First-principles data

1. In4As2S3 (Cc): r²SCAN+rVV10 formation energy -0.53 eV atom⁻¹
2. BaGa<sub>2</sub>BiAs (#11): r²SCAN+rVV10 formation energy -0.59 eV atom⁻¹
3. K<sub>2</sub>VO(SeO<sub>4</sub>)<sub>2</sub> (#9): r²SCAN+U+rVV10 formation energy -1.54 eV atom⁻¹
4. AlMoO<sub>3</sub>(PO<sub>4</sub>) (#198): r²SCAN+rVV10 formation energy -2.53 eV atom⁻¹
5. diplatinum silicide (Pt<sub>2</sub>Si) (#189): r2SCAN formation energy -0.65 eV atom⁻¹ [experimental value: Pt2Si (I4/mmm): formation enthalpy = -213 kJ/mol, or -0.737 eV/atom (298 K)]
6. NaCa6Ni3O12 (R32): r2SCAN formation energy -2.29 eV atom⁻¹
7. IrAg (Pmmn): r2SCAN formation energy 0.04 eV atom⁻¹
8. Nb2Cr3C4 (R-3m): r2SCAN formation energy -0.24 eV atom⁻¹